Calculated properties

Calculations on trigonal Zn2Ni2Ge [P-3m1, #164] with r2SCAN yield a bulk elastic modulus of 139 GPa.